Computed values

BEEF-vdW, on RPBE's structures predicts that AuPd2Th2 (2 0 1) (P4/mbm) has a H adsorption energy (BEEF-vdW) of -0.48 eV, an E_ads of CO (BEEF-vdW) of -1.47 eV and a ΔΔE_ads(H − CO) from DFT with BEEF-vdW of 0.99 eV.
BEEF-vdW, on RPBE's structures predicts that GeNb5 (0 1 0) (Cmmm) has a H adsorption energy (BEEF-vdW) of -0.72 eV.
BEEF-vdW, on RPBE's structures predicts that marcasite-type NiSb2 (1 0 1) has a H adsorption energy (BEEF-vdW) of 0.47 eV, a S adsorption energy (BEEF-vdW) of 0.04 eV and a difference in adsorption energies ΔE_ads(H) − ΔE_ads(S) at the BEEF-vdW level of 0.43 eV.
BEEF-vdW, on RPBE's structures predicts that Bi2Rh3S2 (0 0 1) (C2/m) has a H adsorption energy (BEEF-vdW) of 0.46 eV, an E_ads of OOH (BEEF-vdW) of 3.64 eV and a ΔΔE_ads(H − OOH) from DFT with BEEF-vdW of -3.18 eV.
BEEF-vdW, on RPBE's structures gives Ca3Ga8Ni3 (0 0 1) (Immm) (slab: large) a H adsorption energy (BEEF-vdW) of -0.19 eV, an E_ads of CO (BEEF-vdW) of -0.58 eV and a ΔΔE_ads(H − CO) from DFT with BEEF-vdW of 0.39 eV.
BEEF-vdW, on RPBE's structures gives Al3Pr4Si (0 0 1) (Pmm2) a H adsorption energy (BEEF-vdW) of -0.36 eV, a S adsorption energy (BEEF-vdW) of -3.09 eV and a difference in adsorption energies ΔE_ads(H) − ΔE_ads(S) at the BEEF-vdW level of 2.72 eV.
BEEF-vdW, on RPBE's structures predicts that BMgW (0 1 0) (Cmcm) has a H adsorption energy (BEEF-vdW) of -0.04 eV, an E_ads of CO (BEEF-vdW) of -1.06 eV and a ΔΔE_ads(H − CO) from DFT with BEEF-vdW of 1.02 eV.
BEEF-vdW, on RPBE's structures predicts that the (100) surface of Nb4CuSi (P4/mcc) has a H adsorption energy (BEEF-vdW) of -0.89 eV.
BEEF-vdW, on RPBE's structures gives AuSTa5 (1 1 1) (F-43m) a H adsorption energy (BEEF-vdW) of -0.88 eV.
BEEF-vdW, on RPBE's structures predicts that the (20-1) surface of V3S4 (C2/m) has a H adsorption energy (BEEF-vdW) of 0.56 eV.
BEEF-vdW, on RPBE's structures predicts that Mg2Pb (1 0 0) (Pnma) (slab: large) has a H adsorption energy (BEEF-vdW) of 0.06 eV.
BEEF-vdW, on RPBE's structures predicts that rock-salt CNb (1 0 0) (Fm-3m) has a H adsorption energy (BEEF-vdW) of 0.43 eV, an E_ads of OH (BEEF-vdW) of -0.54 eV and a ΔΔE_ads(H − OH) from DFT with BEEF-vdW of 0.97 eV.
BEEF-vdW, on RPBE's structures predicts that Ti6C3N2H (1 0 0) (C2/m) has a H adsorption energy (BEEF-vdW) of -0.57 eV.
BEEF-vdW, on RPBE's structures gives Cu3O2 (11-20) (R-3m) (remark: relaxed again to a c axis 8% longer than its try's) a H adsorption energy (BEEF-vdW) of -0.73 eV.
BEEF-vdW, on RPBE's structures gives Nb2Se (0 0 1) (C2/m) a H adsorption energy (BEEF-vdW) of -0.08 eV.
BEEF-vdW, on RPBE's structures predicts that Ni3SiZr2 (0001) (P6_3/mmc) has a H adsorption energy (BEEF-vdW) of -0.51 eV.